Calculated properties

Within HSE06@PBE, Cs2PdCl4 (P4/mmm) is found to have a computed widest gap near the Fermi level of 3.392 eV and a computed gap between filled and empty levels of 3.392 eV.